Calculated properties

| formula | symmetry | case | functional | result |
|---|---|---|---|---|
| BeCu<sub>2</sub>SiTe<sub>4</sub> | I-4 | temperature: 300, bands: hse06, carriers: holes, doping: 19 | AMSET without the carriers' screening of phonons (r²SCAN's bands fitted to HSE06's, with spin-orbit coupling) | AMSET thermopower at room temperature for 10¹⁹ cm⁻³ hole doping 237 μV/K; peak thermoelectric power factor (PF) for holes calculated with AMSET at room temperature 17.3 μW/(cm K²); maximum p-type power factor along the best axis at room temperature from AMSET 17.9 μW/(cm K²); p-type power factor anisotropy at room temperature (AMSET, best-axis peak over worst-axis value at the same doping) 1.1; figure of merit zT at room temperature and optimal hole doping, using an assumed value of κ<sub>l</sub> 0.37 |
| Sb2TeSe2 | R-3m | - | AMSET without the carriers' screening of phonons (r²SCAN's bands fitted to HSE06's, with spin-orbit coupling) | AMSET thermopower at room temperature for 10¹⁹ cm⁻³ hole doping 220 μV/K; inverse hole lifetime due to polar phonons in the impurity-free crystal at room temperature 38.7 per ps; Fröhlich scattering fraction for holes in the impurity-free crystal at room temperature 92 %; σ (p = 10¹⁹ cm⁻³, 300 K, AMSET) 163 S/cm |